compound, method, remark, result, experimental value
"β-(Al0.25Ga0.75)2O3/β-Al1.5In0.25Ga0.25O3 heterojunction, (−201) orientation, at the in-plane lattice constant of β-Al1.25In0.5Ga0.25O3", a dielectric-dependent hybrid with spin–orbit coupling, this method failed a lab check: barrier for holes, hole barrier from the first layer into the second 0.202 eV, -
"β-Al0.25In0.25Ga1.5O3/β-(Al0.75In0.25)2O3 heterojunction, (010) orientation, at the in-plane lattice constant of β-Al0.75In0.5Ga0.75O3", a dielectric-dependent hybrid with spin–orbit coupling, this method failed a lab check: barrier for holes, hole barrier from the first layer into the second 0.254 eV, -
"β-Al0.25In0.25Ga1.5O3/β-AlIn0.5Ga0.5O3 heterojunction, (−201) orientation, at the in-plane lattice constant of β-Al0.25In0.25Ga1.5O3", a dielectric-dependent hybrid with spin–orbit coupling, this method failed a lab check: barrier for holes, hole barrier from the first layer into the second -0.0632 eV, -
"ZnMgSe (75% Zn)/InAlP (62.5% In) heterojunction, (110) orientation, at the in-plane lattice constant of In0.9375Ga0.0625P", HSE06 with spin–orbit coupling, -, hole barrier from the first layer into the second -0.546 eV; theoretical first layer's gap 2.27 eV; theoretical second layer's gap 1.87 eV, -
"ZnTe/GaSb heterojunction, (110) orientation, at the in-plane lattice constant of GaSb", HSE06 with spin–orbit coupling, -, hole barrier from the first layer into the second -0.782 eV; theoretical first layer's gap 1.95 eV; theoretical second layer's gap 0.593 eV, "the interface of GaSb with ZnTe: valence band offset = 0.34 eV (GaSb's edge is the higher, (110) face, crystalline ZnTe on GaSb(110), photoemission)"
K0.5Na0.5Ta0.5Sb0.5O3/PbZrO3 on NdScO3(001), a dielectric-dependent hybrid with spin–orbit coupling, -, hole barrier from the first layer into the second -1.33 eV; theoretical first layer's gap 4.92 eV; theoretical second layer's gap 3.32 eV, -
"PbZr0.5Ti0.5O3/SrSnO3 heterojunction, (001) orientation, at the in-plane lattice constant of Sr0.5Pb0.5HfO3", a dielectric-dependent hybrid with spin–orbit coupling, -, hole barrier from the first layer into the second 1.43 eV; theoretical first layer's gap 3.14 eV; theoretical second layer's gap 4.06 eV, -
"NaSbO3/Na0.5Ag0.5NbO3 heterojunction, (001) orientation, at the in-plane lattice constant of SrTiO3", a dielectric-dependent hybrid with spin–orbit coupling, -, hole barrier from the first layer into the second -1.44 eV; theoretical first layer's gap 3.31 eV; theoretical second layer's gap 2.49 eV, -